Computed values

hydroxylated m-ZrO2(-111) at a bridging OH coverage of 4.5 nm⁻², S atom (in C4H9S; bonded to C, and to Zr of the surface; accepting an H bond from O) of reacted BuSH (split into C4H9S (on Zr) and H (on O)), coverage = 0.75/nm2 by PBEsol ΔSCF on r2SCAN+rVV10 geometries (remark: not checked against measurements; other products may be lower) => core-level S 2p3/2 binding-energy shift (relative to S bonded to H and C in gaseous BuSH) -3.09 eV
clean 2×1-reconstructed Si(001) surface, band of the Ge-H stretch of GeH bonded to three Si (one mode per cell) at the reacting site after the step AsH3(g) → AsH2* + H* (at the two atoms of one dimer (bare Si and bare Ge)), 2.4 nm² surface cell by r2SCAN+rVV10 (remark: the product may have lower forms) => average length of the stretching bonds 1.537 angstrom, k_∥ (Cartesian, interatomic, along the bond) 15.3 eV/Å²
C in place of one Rh atom 1.8 Å below the Rh(100) surface, C relaxes off the site by r2SCAN+rVV10 on rescaled rev-vdW-DF2 geometries (remark: the same calculation in rev-vdW-DF2 missed its lab check on pure metals) => ΔE for host + CH4(g) → host with C in place of one Rh + 2 H2(g) + Rh(s) 2.08 eV, seg. energy (ref. like site at depth 3.7 Å, negative favors this site) -1.70 eV
amorphous mixed oxide of indium, gallium and zinc in the atomic proportions 1:3:6, O atom (bonded to 1 Ga and 2 Zn; 2.62 Å from the defect) at an O vacancy holding one H (charge -1; as H on metal; the missing O was bonded to 1 Ga and 3 Zn; nearest metals Zn at 1.4 Å, Zn at 1.4 Å, Zn at 1.6 Å, Zn at 3.4 Å and Zn at 3.4 Å) by r²SCAN (remark: not checked against measurements; a learned potential made the glass; metals trap two of the electrons, and in HSE06 such forms are almost never as stable as charge +1; without the cell's charged background, about 0.2 eV higher per unit of positive charge; with the core hole its sign may differ) => initial-state O 1s binding energy relative to the average for oxygen in the defect-free film -0.25 eV, ΔE_B(O 1s, initial state) with respect to the same site in the defect-free cell -0.17 eV
gaseous Mo(NCMe), name: (acetonitrile)molybdenum by PBE0-D3(BJ)//ωB97X-D3(BJ) (remark: not checked against measurements; a ground state's spin is unsure) => adiabatic electron affinity 0.65 eV, anion VDE 0.69 eV
the aqueous reaction CH3C(O)OOH + SiH(GeH3)(SiH3)2 → CH3COOH + SiH(SiH3)2(OGeH3), undissociated molecules at 1 mol/L in pure water, no explicit solvent by DLPNO-CCSD(T)/CBS//B3LYP-D4 plus ωB97M-V/SMD solvation (remark: checked against only a few measurements) => Gibbs free energy of reaction at 25 °C -409.6 kJ mol⁻¹
HF-mediated Si–O bond scission in the SiO2 model cluster Si(OSiH3)(OH)F-OSiH3 in water, associative attack at 1 molar etchant, with 3 more water molecules included explicitly by B3LYP-D4/C-PCM (remark: this method missed its lab check) => Gibbs free energy increase at 25 °C between the two points that define the ωB97M-V barrier 50.8 kJ mol⁻¹
H-covered GaN(0001) surface, reaction H2O(g) + H* → OH* + H2(g) (exchange with a surface group; the molecule's H atom bonds to the surface group's H atom, and the rest of the molecule stays on the surface) at a surface Ga atom, 0.75 ML H coverage, 1.05 nm² surface cell by r2SCAN+rVV10 (remark: not checked against measurements) => ΔE_ads before reaction (negative if bound) -1.41 eV, energy change on going from the separated reactants to the separated products -0.45 eV, energy of reaction from isolated reactants to adsorbed products, before any product desorbs -0.67 eV, desorption energy of the gaseous product 0.23 eV